Computed values

Crystal, Space group, Method, Remark, Result
Na₂Ge₂S₅, "Cmcm, #63", r²SCAN shifted to the HSE06 gap, -, absorption threshold for vertical transitions at α = 1 μm⁻¹ 3.88 eV; calculated E_onset − Eg 0.12 eV; absorption threshold for vertical transitions at α = 10 μm⁻¹ 4.25 eV; α at 589 nm (direct transitions only) 0.00 per μm; photovoltaic efficiency limit of a 0.5 μm film from direct optical transitions 0.1 %
BaN₃Cl, "P2₁/m, #11", r²SCAN shifted to the HSE06 gap, -, "refractive index along the b axis at 589 nm 1.67; refractive index (589 nm, nearly ⊥ ab plane) 1.68; n (λ = 589 nm, E at 5° to a) 2.26"
Zr-Ni-Au compound ZrNi₂Au, "I4̄m2, #119", r2SCAN meta-GGA, -, formation energy per atom -0.42 eV/atom
C₁₁H₁₆O₅, "P1̄, #2", r²SCAN+rVV10 shifted to the HSE06 gap, -, long-wavelength index of refraction 1.59; high-frequency dielectric constant ε∞ 2.53; n(589 nm) 1.60; optical anisotropy Δn in the long-wavelength limit 0.072; optical anisotropy Δn (589 nm) 0.075; constringence 66
magnesium cobalt boride (Mg₂Co₅B₄), "Fmmm, #69", r2SCAN meta-GGA, "metallic, and in good metals electrons carry most of the heat", ratio of bulk to shear moduli (K/G) 1.78; longitudinal elastic wave velocity (vl) 7.45 km/s; sound velocity vT (shear mode) 4.22 km/s; average speed of sound 4.69 km/s; Debye temperature (ΘD) 645 K; minimum lattice thermal conductivity 1.9 W/m-K
barium silver scandium selenide (BaAg₂ScSe₄), "I222, #23", r²SCAN+rVV10, -, reflectance at a wavelength of 450 nm 28 %; reflectance at a wavelength of 550 nm 19 %; reflectance at a wavelength of 633 nm 16 %; reflectance at a wavelength of 650 nm 18 %
francium rhodium oxide (Fr₄RhO₄), "C2/m, #12", r²SCAN+rVV10, -, mean local plus induced spin moment per Rh atom 3 μ_B
TiOF, "P4₁2₁2, #92", r²SCAN+U, -, V/N 11.7 Å3/atom
La2Bi7O14, P1, r²SCAN+rVV10 shifted to the HSE06 gap, -, long-wavelength index of refraction 2.38; high-frequency dielectric constant ε∞ 5.66; n(589 nm) 2.30; optical anisotropy Δn in the long-wavelength limit 0.277; optical anisotropy Δn (589 nm) 0.213; absorption threshold for vertical transitions at α = 1 μm⁻¹ 1.34 eV
Co3Pd2Ga8, Cmmm, r2SCAN meta-GGA, -, resistivity–mean free path product along the worst axis 33.5 ×10⁻¹⁶ Ω m²; spin polarization P of the electric current -1 %
copper gold selenide (Cu₂Au₂Se₇), "P1̄, #2", r²SCAN+rVV10, -, ratio of bulk to shear moduli (K/G) 1.83; longitudinal elastic wave velocity (vl) 2.51 km/s; sound velocity vT (shear mode) 1.41 km/s; average speed of sound 1.57 km/s; Debye temperature (ΘD) 159 K; minimum lattice thermal conductivity 0.34 W/m-K
neptunium plutonium chloride (NpPu₂Cl₈), "C2/m, #12", r²SCAN+rVV10, -, cohesion energy 4.39 eV/atom; ρ_calc 6.00 g/cc
Sr-Ca-Zn-Sn compound SrCaZn₂Sn₂, "P3̄m1, #164", HSE06 hybrid DFT, -, calculated Eg^SOC 0.00 eV
Ti-Ga-Al compound TiGaAl₂, "I4/mmm, #139", r2SCAN meta-GGA, -, G 92.5 GPa; tensile modulus 219 GPa; lateral contraction ratio ν 0.18; ρ_calc 4.56 g/cc; bulk modulus −V(∂P/∂V) 115 GPa; universal anisotropy index A^U 0.55
CsMn4O8, C2/m, r²SCAN+U, -, ratio of bulk to shear moduli (K/G) 1.98; longitudinal elastic wave velocity (vl) 4.87 km/s; sound velocity vT (shear mode) 2.68 km/s; average speed of sound 2.99 km/s; Debye temperature (ΘD) 351 K; minimum lattice thermal conductivity 0.89 W/m-K
Al₂FeCa₂Si₃O₁₃, "P2₁/m, #11", r²SCAN+U, -, V/N 11.0 Å3/atom
VZnCsP₆O₁₈, "P1, #1", r²SCAN+U, -, hole effective mass mh* at 12° from [100] 11 m_e; hole effective mass at 5° from [111] 38 m_e
MgZn2As2, P-3m1, r2SCAN meta-GGA, -, Zn 3d PDOS per atom integrated over occupied states 10; occupied Zn 3d band centre relative to the VBM -7.63 eV; As 4s PDOS per atom integrated over occupied states 1.8; occupied As 4s band centre relative to the VBM -11.24 eV; As 4p PDOS per atom integrated over occupied states 4.8; occupied As 4p band centre relative to the VBM -3.13 eV
lanthanum iridium iodide (La₇IrI₁₂), "R3̄, #148", r²SCAN+rVV10, -, V/N 41.1 Å3/atom
sodalite-type Al₃Li₄Ge₃O₁₂Br, -, r2SCAN meta-GGA, -, formation energy per atom -2.44 eV/atom
La3CrAl3Ge2, P-62m, r2SCAN meta-GGA, -, La 5d partial density of states at the Fermi level per eV per La atom 0.32; La 4f partial density of states at the Fermi level per eV per La atom 0.033; Cr 3d partial density of states at the Fermi level per eV per Cr atom 0.32; Al 3p partial density of states at the Fermi level per eV per Al atom 0.10; Ge 4s partial density of states at the Fermi level per eV per Ge atom 0.009; Ge 4p partial density of states at the Fermi level per eV per Ge atom 0.069
Hf-Ti-In compound HfTi₂In, "P4/mmm, #123", r2SCAN meta-GGA, -, "volume dependence of the magnetic moment, ∂ln m/∂ln V 2.11; bulk modulus −V(∂P/∂V) 102 GPa"
Ti-Nb-Bi compound Ti₄Nb₃Bi, "P4/mmm, #123", r2SCAN meta-GGA, -, magnetic moment per atom 0.00 Bohr magnetons per atom
RbLi2TaSe4, Ama2, r²SCAN+rVV10, -, "m*_DOS (electrons) 3.0 m_e; electron effective density of states (Nc) at 300 K 1.3e+20 per cm³; spacing of the two lowest CBs 0.00 eV; effective mass of holes 1.2 m_e; m*_DOS,h 1.2 m_e; effective density of states in the valence band at 300 K 3.3e+19 per cm³"
RbDyZnTe3, Cmcm, r²SCAN+rVV10, -, average Bader volume of Rb 29.0 Å³; average Bader volume of Dy 17.5 Å³; average Bader volume of Zn 16.3 Å³; average Bader volume of Te 46.3 Å³
thallium aluminum telluride (TlAlTe₂), "I4/mcm, #140", r²SCAN + spin-orbit coupling, -, spin splitting ΔEVB 0.00 meV; spin-splitting parameter α of the valence band 0.00 eV Å; SOC-induced conduction-band spin splitting 0.00 meV; conduction-band spin-splitting constant α 0.00 eV Å
Ba3Au2In7, R-3m, r2SCAN meta-GGA, -, V/N 28.4 Å3/atom
C₁₀H₁₂Br₂O₄, "P2₁/c, #14", r²SCAN+rVV10, -, average Bader volume of C 9.0 Å³; average Bader volume of H 5.7 Å³; average Bader volume of O 15.6 Å³; average Bader volume of Br 33.4 Å³
iridium platinum zinc silicide (IrPtZn₄Si₂), "P6̄m2, #187", r2SCAN meta-GGA, -, resistivity–mean free path product along the worst axis 134 ×10⁻¹⁶ Ω m²
calcium yttrium gold telluride (CaYAuTe₃), "Pnma, #62", r²SCAN+rVV10, -, average Bader volume of Ca 14.9 Å³; average Bader volume of Y 15.9 Å³; average Bader volume of Au 24.1 Å³; average Bader volume of Te 39.9 Å³
AgCd₂B₂O₆, "P1̄, #2", HSE06 hybrid DFT, -, magnitude of the largest Ag magnetic moment within atomic spheres 0.49 μ_B
Li5FeF8, Cmmm, r²SCAN+U shifted to the HSE06 gap, -, long-wavelength index of refraction 1.44; high-frequency dielectric constant ε∞ 2.06; n(589 nm) 1.45; optical anisotropy Δn in the long-wavelength limit 0.023; optical anisotropy Δn (589 nm) 0.024; constringence 61